First-principles data

| Crystal | Case | Method | Remark | Quadrupole coupling C_Q of ¹⁷O [MHz] |
|---|---|---|---|---|
| low-density a-InGaZnO4 (ρ = 4.75 g/cm³) | O atom (bonded to 2 In and 1 Zn; 3.50 Å from the defect) at an O vacancy holding two H (charge +2; as one H on metal and a hydroxyl; the missing O was bonded to 1 In and 3 Zn; nearest metals Zn at 1.9 Å, In at 1.9 Å, Zn at 2.0 Å, Zn at 3.1 Å and Zn at 3.2 Å) | LAK on r2SCAN geometries | such values missed their lab check; a learned potential made the glass | -4.21 |